[r2SCAN meta-GGA] P on the Al sublattice at the Σ5 (210)[001] symmetric tilt GB of Cu3Au-type Al3Sc, Al-site substitution, d = 1.3 Å from the GB plane, GB area per solute 1.12 nm² (remark: not checked against measurements): ΔE_seg from a substitutional site in bulk Al3Sc (negative = attractive) = -0.93 eV